Simulation summary

BiInK2I6 (R-3) | DFT (r2SCAN) | computed E<sub>g</sub> 1.36 eV
Ag<sub>2</sub>CdSiSe<sub>3</sub>Te (Cm), -1.5% equibiaxial strain in (100) | SOGGA | computed E<sub>g</sub> 0.30 eV
ordered Cd<sub>0.75</sub>Zn<sub>0.25</sub>S<sub>0.75</sub>Te<sub>0.25</sub> (Pm), +0.5% equibiaxial strain in (010) | DD-r2SCANH | computed E<sub>g</sub> 2.12 eV
cadmium silicon diphosphide chalcopyrite | B3PW91 | computed E<sub>g</sub> 2.45 eV; vs experiment: band gap 2.2 eV (chalcopyrite, 298 K)
CuAlCOCl<sub>4</sub> (P-1), uniaxial strain ε = -1% along [100] | r2SCAN+D4 (remark: doubtful: the cell may not be fully relaxed) | computed E<sub>g</sub> 4.07 eV
Cs<sub>2</sub>MoF<sub>5</sub> (P4/mmm) | vdW-DF2 (remark: not the ground state) | computed E<sub>g</sub> 1.28 eV
ordered Hf<sub>0.5</sub>Zr<sub>0.5</sub>GeO<sub>4</sub> (I-4m2), +1.6% biaxial strain in (100), no Poisson relaxation | DD-r2SCANH | computed E<sub>g</sub> 7.12 eV
MgZnO2 (P-4m2), -1% uniaxial strain along [001] | DFT-PBEsol | computed E<sub>g</sub> 1.93 eV; vs experiment: Mg0.5Zn0.5O (alloy): band gap 4.5 eV (film)
VMoSi<sub>3</sub>Ge (Cm), +4.5% biaxial strain in (100), no Poisson relaxation | DFT (r2SCAN) | computed E<sub>g</sub> 0.00 eV
PbMg<sub>2</sub>CdZn<sub>2</sub>Se<sub>6</sub> (Cm) | hybrid DFT (HSE06) | computed E<sub>g</sub> 2.21 eV
Be2Ru (P63/mmc) | hybrid DFT (HSE06) | computed E<sub>g</sub> 0.00 eV; vs experiment: Be2Ru (phase not stated): band gap 0 eV (a metal, no gap)
ThOsH<sub>6</sub> (R-3m) | hybrid DFT (HSE06) | computed E<sub>g</sub> 3.21 eV
Ca<sub>3</sub>CoO<sub>6</sub> (C2/m) | hybrid DFT (HSE06) | computed E<sub>g</sub> 0.00 eV
V2AgCuO6 (R3) | PBE0 (remark: doubtful: it relaxed to a cell whose proportions differ from the given one's by over 8%) | computed E<sub>g</sub> 2.96 eV
L12-ordered AuNi<sub>3</sub>, using the AuCu<sub>3</sub> cell parameters | hybrid DFT (HSE06) | computed E<sub>g</sub> 0.00 eV
Pd5Cd (P2/m) | DFT (r2SCAN) | computed E<sub>g</sub> 0.00 eV
VWRuC (P-6m2) | hybrid DFT (HSE06) | computed E<sub>g</sub> 0.00 eV
wurtzite MgSe (P63mc), +2.4% biaxial strain in the (10-10) plane, other dimensions held | SOGGA11 | computed E<sub>g</sub> 2.96 eV; vs experiment: unstrained MgSe (zincblende, F-43m): band gap 4.0 eV
W<sub>2</sub>RuCu (Cmmm), using the W<sub>2</sub>RuPt cell parameters | rSCAN | computed E<sub>g</sub> 0.00 eV
Rb2MgI3Cl (Immm) | hybrid DFT (HSE06) | computed E<sub>g</sub> 4.19 eV
PtPdAgIn (Cmm2) | PBEsol+DMFT | computed E<sub>g</sub> 0.00 eV
K<sub>4</sub>BeP<sub>2</sub> (R-3m) | DD-RSH-CAM | computed E<sub>g</sub> 2.55 eV
SrTiV<sub>2</sub>O<sub>8</sub> (P-3m1), using the SrHfV<sub>2</sub>O<sub>8</sub> cell parameters | MS0 | computed E<sub>g</sub> 2.78 eV
Ti<sub>3</sub>Si<sub>4</sub>C<sub>7</sub> (R3m) | RS-DDH+SOC | computed E<sub>g</sub> 1.32 eV